Computed values

Al(NMe2)3 adsorbed on bare α-Al2O3(0001), molecular adsorbate, areal density 0.73 nm⁻² | r2SCAN+rVV10 (remark: partly dissociated, with a bond stretched by over 18%) | shortest bond from adsorbate Al to surface O 1.97 Å | shortest bond from adsorbate N to surface Al 1.93 Å | largest change in Al–N bond distance upon adsorption 0.356 Å | largest change in C–N bond distance upon adsorption 0.034 Å
Cu2O(100) with 5.6 bridging OH per nm² (a model of copper's native oxide), reaction [C5H7O2]* + Hf(NMe2)4 → NMe2* + [C5H7O2]Hf(NMe2)3* (Hf(NMe2)4 = tetrakis(dimethylamido)hafnium) at a full inhibitor layer of acetylacetone (enol) (bound by Hacac + OH* → C5H7O2* + H2O; 2.8 per nm²), 1.43 nm² cell, gas at 10 Pa | transition-state theory on rev-vdW-DF2//r2SCAN+rVV10 (remark: not checked against measurements; a surface atom is drawn up, over an unknown barrier; from a constrained structure, not a true saddle; in the adsorbed product the ligand only bridges to the surface; with estimated vibrations) | common logarithm of the rate coefficient for the reverse process (per second) at 250 °C 1.6
CH2NH2* → CHNH2* + H* on the Al-terminated θ-CuAl2(001) surface | r2SCAN+rVV10//rev-vdW-DF2 (remark: the same calculation in rev-vdW-DF2 missed its lab check) | E_a from the adsorbed reactant 1.39 eV
Sc,Ta-codoped polar orthorhombic ZrO2 (Pca2₁) with 6.25% Sc and 6.25% Ta on the cation sites, σ = 0, Zr28Sc2Ta2O64 SQS (one configuration), monodomain, direction 1 = longest axis, direction 3 = +P defined from the fluorite structure | r2SCAN (remark: not checked against measurements) | piezoelectric stress constant e33 -1.49 C m⁻² | piezoelectric stress constant e31 -2.14 C m⁻² | piezoelectric stress constant e32 -1.90 C m⁻² | piezoelectric stress constant e15 -0.34 C m⁻² | piezoelectric stress constant e24 0.73 C m⁻²
a-InGaZnO (In:Ga:Zn = 10:1:1), O atom (bonded to 2 In and 1 Ga; 1.62 Å from the defect) at interstitial H (charge +1; as a hydroxyl; nearest metals Zn at 2.4 Å, In at 2.6 Å, Ga at 2.6 Å, In at 2.7 Å and In at 2.8 Å) | r2SCAN (remark: such values missed their lab check; a learned potential made the glass) | C_Q(¹⁷O) 3.67 MHz | quadrupolar asymmetry 0.54
a-InGaZnO4 at a low density of 5.24 g/cm³, O atom (bonded to 1 In and 2 Ga at 1.85 to 2.18 Å), pristine, quenched model 4 | LAK on r2SCAN geometries (remark: such values missed their lab check; a learned potential made the glass) | C_Q(¹⁷O) 5.70 MHz
AlI2* → AlI* + I* on the Al-terminated Al3Ti(110) surface | RPBE//rev-vdW-DF2 | E_a from the adsorbed reactant 0.23 eV
amorphous gallium-zinc oxide (2:1 Ga:Zn), Zn atom (neighbours O at 1.92, 1.97, 2.01 and 2.45 Å; nearest metal Zn at 2.93 Å; 3.8 Å from the defect) at an O vacancy holding one H (charge 0; as H on metal; the missing O was bonded to 2 Ga and 1 Zn; nearest metals Zn at 1.8 Å, Ga at 1.8 Å, Ga at 2.4 Å, Ga at 3.0 Å and Ga at 3.3 Å) | LAK on r2SCAN geometries (remark: a learned potential made the glass; this form is never the stable one in HSE06) | local s spin magnetization inside the PAW sphere -0.004 electrons | on-site p spin magnetisation within the PAW radius -0.003 electrons | n_d↑ − n_d↓ in the atom's PAW sphere 0.001 electrons
AlH2Cp adsorbed on Al/Ni-terminated NiAl(110) | rev-vdW-DF2 (remark: some starts fell apart, so it may be short-lived) | change in zero-point energy upon adsorption 0.01 eV | q_Bader(ads) 0.36 e | work function shift on adsorption at 1 adsorbate per 0.94 nm² -0.54 eV | highest harmonic wavenumber of the adsorbate 3141 cm-1
Ni3Si [No. 221], nitrogen trapped by the silicon vacancy, 1 Si and 4 Ni around the N atom, energy to form the vacancy counted, N2 gas as the N source, removed Si placed in a pure Si reservoir | r2SCAN+rVV10 on rescaled r2SCAN geometries (remark: not checked against measurements) | heat of solution without zero-point correction 4.61 eV | solution energy with zero-point vibrational energy (ZPVE) evaluated at the r2SCAN level 4.64 eV
a-Si3N4 surface bearing 4.3 NH2 groups and 4.3 NH groups per nm², reaction [C6H4N3]* + Ru(EtCp)2 → EtCp* + [C6H4N3]Ru(EtCp) (Ru(EtCp)2 = bis(ethylcyclopentadienyl)ruthenium) at a full inhibitor layer of benzotriazole (bound by benzotriazole + NH2* → C6H4N3* + NH3; 3.4 per nm²), 1.16 nm² surface unit cell | r2SCAN+rVV10 (remark: not checked against measurements; from a constrained structure, not a true saddle; its edge-sharing tetrahedra may be unusually reactive; one patch of a glass that a learned potential made; the slab has a lower form) | apparent activation energy relative to the separated reactants 7.97 eV | ΔE‡ (from the adsorbed state) 8.67 eV
porous organosilicate glass (SiCOH) with two methyl groups to three Si | r2SCAN+rVV10 (remark: the glass is a bond-switching model) | mass density, ρ 1.29 g cm⁻³
elementary step CHC* + O* → C2* + OH* on Co(0001) | r2SCAN+rVV10//rev-vdW-DF2 (remark: the same calculation in rev-vdW-DF2 missed its lab check) | activation energy relative to the separately adsorbed reactants 1.24 eV
elementary step cyclo[C(CHCH2)CCHCHCH]* → cyclo[C(CHCH2)CCCHCH]* + H* on the Ru(10-15) surface | RPBE//rev-vdW-DF2 | E_a from the adsorbed reactant 0.58 eV
bare Mo(110) slab, bis(ethylcyclopentadienyl)ruthenium adsorbed on a full inhibitor layer of trimethoxy(propyl)silane (bound by Si(nPr)(OMe)3 → SiC5H13O2* + CH2O* + ½ H2; 2.0 per nm²), less one molecule per cell,, A = 1.54 nm², P = 10 Pa | transition-state theory on rev-vdW-DF2//r2SCAN+rVV10 (remark: not checked against measurements; with estimated vibrations) | log10 of the equilibrium fractional coverage by the intact molecule at 250 °C, ignoring reactions 0.0
surface reaction Si3H8_ads → SiH3SiH2SiH2_ads + H_ads on NiSi(111), Ni/Si termination | RPBE//rev-vdW-DF2 (remark: the reactant is unbound in this method, so this means little) | E_a from the adsorbed reactant 0.10 eV
[Ir(NH2OH)(H2O)5]3+ in water, octahedral, singlet, ligand bound by 1 amine N, protonated at O on N; ligand, in any protonation state: hydroxylamine | ωB97M-V/SMD//B3LYP-D4 with no outer waters | intrinsic atomic orbital (IAO) charge of the Ir atom 1.36 e | net charge on the NH2OH ligand from IAO population analysis 0.38 e | ⟨q_IAO⟩ of the H₂O ligands 0.25 e | max q_IAO(H) 0.459 e
dissociation of adsorbed SiH2N(CH3)2 into adsorbed N(CH3)2 and SiH2 on Si-terminated ZrSi2(021) (lattice parameters c < a < b) | rev-vdW-DF2 | stretched N-Si bond length in the TS geometry (bond breaking) 2.77 Å | transition-state imaginary-mode wavenumber with immobile slab atoms, sign dropped 86 cm-1 | q_ads(TS), net Bader charge -0.95 e | ΔZPE‡ (forward) -0.03 eV
single oxygen solute atom on a substitutional site 1.2 Å below the (110) surface of rhodium, structural relaxation displaces oxygen from the site | rev-vdW-DF2 (remark: metastable, as the impurity lies lower away from the site) | Δz of O from the topmost clean-surface atoms (positive outward) 0.54 Å | shift of O from its lattice site 1.79 Å | closest oxygen–rhodium contact distance 1.98 Å | Bader charge of the oxygen atom -0.81 e | maximum displacement of the host atoms 0.48 Å
a-InGaZnO (In:Ga:Zn = 1:1:2), O atom (of a hydroxyl; neighbours Zn at 1.96 Å (which has 3 O), Zn at 1.96 Å (4 O), In at 2.44 Å (6 O); H at 0.997 Å; 1.0 Å from the defect) at an O vacancy holding two H (charge +2; as one H on metal and a hydroxyl; the missing O was bonded to 1 In and 3 Zn; nearest metals Zn at 2.0 Å, Zn at 2.0 Å, In at 2.1 Å, Zn at 2.4 Å and Zn at 3.6 Å) | HSE06 ΔSCF on r2SCAN geometries (remark: a learned potential made the glass; without the cell's charged background, about 0.2 eV higher per unit of positive charge) | O 1s core-level binding energy shift relative to the O average in the defect-free film 1.96 eV
SiH3(NiPr2) on TiN(111) with the next N layer replaced by a full layer of O, molecular adsorbate, areal density 1.08 nm⁻² | r2SCAN+rVV10 (remark: not checked against measurements; an idealized termination; at best metastable, as a reacted form is lower in r2SCAN+rVV10; a bond of the surface opens) | E_ads (negative for stable adsorption) -0.87 eV
Mg-doped wurtzite ZnO with Mg on 50% of cation sites, (0001)-oriented film at -3% biaxial strain, single Zn24Mg24O48 special quasirandom structure | r2SCAN+rVV10 (remark: not checked against measurements) | a-axis lattice parameter 3.150 Å | c 5.293 Å
formation of HF* and Pt* from PtF* and H* on the Si-terminated (011) surface of PtSi (lattice constants b < a < c) | RPBE//rev-vdW-DF2 (remark: this method puts whole depositions too far uphill) | surface reaction energy ΔE, each adsorbate in its own cell 0.89 eV
dissociative electron ionisation of an isolated OsO3 molecule giving neutral OsO2, O⁺ and 2 outgoing electrons | ωB97M-V//ωB97X-D3(BJ) (remark: not checked against measurements) | thermochemical onset at 0 K 19.76 eV
AlEt3 adsorbed on a free sheet of graphene, molecular adsorbate, areal density 0.77 nm⁻² | r2SCAN+rVV10 | total Bader charge summed over the adsorbate atoms, net of nuclear charge -0.01 e | adsorbate-induced work-function shift, Δφ 0.12 eV
CH3CH(CH3)N(ads) → CH3C(CH3)N(ads) + H(ads) on the Cu(111) surface | harmonic transition-state theory on rev-vdW-DF2 (remark: this method missed its lab check on barriers) | log10 k_fwd (s⁻¹) at 200 °C 4.5 | log10 k_fwd (s⁻¹) at 300 °C 6.1 | log10 k_fwd (s⁻¹) at 400 °C 7.2 | log10 of the reverse rate coefficient in s⁻¹ per surface site at 300 °C, for unit coverages of the reacting species 3.3
gas-phase ion-pair formation e⁻ + GeH3Et → GeH3⁻ + C2H5⁺ + e⁻ | r2SCAN-D4//ωB97X-D3(BJ) (remark: not checked against measurements) | thermochemical onset at 0 K 9.59 eV
the gas-phase dissociative ionization e⁻ + AlMe2(iBu) → AlMe2 + iBu⁺ (rearranged) + 2 e⁻ | PBE0-D3(BJ)//ωB97X-D3(BJ) (remark: not checked against measurements) | thermochemical onset at 0 K 9.62 eV
single Ru atom on free-standing monolayer 1H-MoS2 with a single Mo vacancy, at the saddle point for penetration through the sheet | r2SCAN+rVV10 | distance of the atom from the monolayer mid-plane 2.00 Å | Ru Bader charge 0.61 e | μ_Ru (Hirshfeld) 1.09 μB | net magnetic moment (spin) 2 μB | minimum Ru–S distance 2.17 Å | energy required to deform the sheet 0.51 eV
Ni [No. 225], foreign Cd atom on the (100) crystal face, unreconstructed vicinal (9 -1 1) surface, steps along [011], terrace width 11.0 Å, one Cd per 7.3 Å of step length, Cd adatom attached to the step | RPBE on rescaled PBEsol geometries | local magnetic moment on Cd 0.0 μB
gaseous InMe2(OCH2CF3)⁺, doublet, cation of: dimethyl(2,2,2-trifluoroethoxo)indium | ωB97X-D3(BJ) | distance from the indium centre to a ligand carbon atom 2.086 Å | In–O distance 2.485 Å | bond angle ∠(C–In–C) 169 ° | smallest angle subtended at indium by its carbon and oxygen neighbours 93 ° | largest angle subtended at In by C and O 98 °
anatase (TiO2), Cu(Ti) center, charge +1, spin 2, about Cs symmetry, nucleus: Ti with 6 O at 1.84 to 2.28 Å, 3.32 Å from the atom with the most spin | PBEsol on HSE06 geometries (remark: hardly checked against measurements for such a metal; a lower, rearranged state exists) | isotropic hyperfine parameter a for ⁴⁷Ti 1.48 MHz | titanium-47 axial hyperfine parameter b, defined by A∥ = a + 2b 0.06 MHz